Within r²SCAN+rVV10, a surface N atom (bonded to 2 H and Al, and to Al of the adsorbate; donating an H bond to N; level with the adsorbate-free surface's top heavy atom; one of 3 alike) beside intact adsorbed AlCl3 on AlN(0001), with NH2 on three in four of the top Al atoms and NH3 on the rest (coverage 1.00 per nm²) (remark: the slab has an unscreened polarization field) is found to have a N-H bond length (min) of 1.01 Å, a longest N–H bond of 1.02 Å, a N–Al bond length of 1.89 Å, a nitrogen–aluminum bond distance to the adsorbate of 2.05 Å and a H-to-acceptor separation in the H bond donated to nitrogen of 2.37 Å.
A surface N atom (bonded to 2 H and Si, and to Hf of the adsorbate; 0.1 Å above the adsorbate-free surface's top heavy atom) beside the adsorbed product of the step N-Hf(NH2)(NMe2)2* + NH3 → N-Hf(NH2)2(NMe2)* + HNMe2 (earlier: Hf(NMe2)4 binds at N-H and loses NMe2 as HNMe2, then NH3 replaces the grafted group's NMe2 with NH2, releasing HNMe2) on β-Si3N4(0001) surface with 6.0 NH2 and 6.0 NH groups per nm² (0.67 nm⁻² coverage) was studied in r²SCAN+rVV10 (remark: the product may have lower forms), where its N-H bond length (min) equals 1.01 Å, its longest N–H bond equals 1.02 Å, its N–Si bond length equals 1.76 Å and its nitrogen–hafnium bond distance to the adsorbate equals 2.52 Å.